With PBEsol, we obtain for the band of the O-H stretch of weakly hydrogen-bonded OH bonded to Si (the lower in wavenumber of 2 such; one mode per cell) at the reacting site before the step O-Hf(C5H5)2Cl* + H2O → O-Hf(C5H5)2(OH)* + HCl (earlier: HfCp2Cl2 binds at O-H and loses Cl as HCl) on α-cristobalite SiO₂(101) surface with 4.9 single silanol groups per nm² (A_cell = 1.6 nm²) (remark: such values missed their lab check in r2SCAN+rVV10) a harmonic frequency ω of 3501 cm⁻¹.